Simulation summary

| compound | case | theory | remark | A_iso(³¹P) [MHz] | anisotropic part of the ³¹P hyperfine tensor, (A∥ − a_iso)/2 [MHz] |
|---|---|---|---|---|---|
| GaP (gallium phosphide) | Hf_Ga, charge -1, spin 1, about C3v symmetry, nucleus: P with 3 Ga at 2.34 Å and 1 Hf at 2.48 Å, 2.48 Å from the atom with the most spin, mean of 3 alike | r2SCAN on HSE06 geometries | the isotropic part lacks core polarization | -42.7 | -0.78 |
| InP (indium phosphide) | nearest-neighbor C_P–C_P pair, charge +1, spin 1/2, about Cs symmetry, nucleus: P with 4 In at 2.54 to 2.61 Å, 4.88 Å from the atom with the most spin, mean of 2 alike | DD-PBE0 on HSE06 geometries | this charge is never the stable one; the isotropic part lacks core polarization | 84.2 | 8.87 |